Simulation summary

SiO<sub>2</sub>(101) (α-cristobalite, 4.9 single silanols/nm²), band of the rock of CH3 bonded to In (the lower in wavenumber of 2 such; 2 modes per cell) at the reacting site after the step Hf-O-H* + InMe3 → Hf-O-InMe2* + CH4 (earlier: HfCl4 binds at O-H and loses Cl as HCl, then H2O replaces the grafted group's Cl with OH, releasing HCl (three times)), in-plane cell area of 1.6 nm²
functional: r2SCAN+rVV10
remark: not checked against measurements; the product may have lower forms; less sure, as it couples to atoms that were held
out-of-plane IR intensity per cell: 10 km/mol